First-principles data

crystal & system & functional & remark & result \\
\hline
α-quartz silicon(IV) oxide & point defect As_O, charge +1, atom: Si with 3 O at 1.60 to 1.62 Å and 1 As at 2.34 Å, 2.3 Å from the defect & r2SCAN ΔSCF & such values missed their lab check; the ground state's spin is unsure; the frozen core may make Si's shifts 10 to 20% too large & core-level Si 2p binding-energy shift (relative to the perfect crystal) 0.35 eV; initial-state part of the Si 2p shift (relative to the perfect crystal) 1.01 eV; final-state (screening) part of the Si 2p shift (relative to the perfect crystal) -0.66 eV \\
2×1-reconstructed clean Ge(001) surface at −1.5% biaxial in-plane strain & reaction SiH4(g) → SiH3* + H* (dissociative adsorption) at the two atoms of one dimer (bare Ge and bare Ge), surface supercell of 2.48 nm² & RPBE//r2SCAN+rVV10 & not checked against measurements & adsorption energy before reaction (negative if bound) 0.23 eV; reaction energy (from the separated reactants to the product) -0.77 eV \\